DFT results

Crystal & Symmetry & Theory & Result \\
\hline
Y3Zn2In & P4/mmm & r²SCAN & principal component of the electric field gradient at the zinc site 0.44 ×10²¹ V/m²; principal component of the electric field gradient at the indium site -9.36 ×10²¹ V/m² \\
La2IrZn2 & C2/m & r²SCAN & principal component of the electric field gradient at the iridium site -25.2 ×10²¹ V/m²; EFG asymmetry parameter η at the Ir site 0.22; magnitude of C_Q(Ir) 497 MHz; highest ν_NQR(Ir) 250 MHz \\